Calculated properties

CoPd (Pm-3m, #221) by WC => D(E) averaged from about 0.2 eV below to about 0.2 eV above EF 1.598 states/eV per atom, mean Fermi velocity ⟨vF⟩ 2.470 10⁵ m/s, spin polarization ratio near the Fermi energy -87.39 %, largest single-site spin moment (m_max) 1.961 Bohr magnetons [experimental value: CoPd (phase not stated): ordered moment 2 μB (for Co, neutron diffraction)]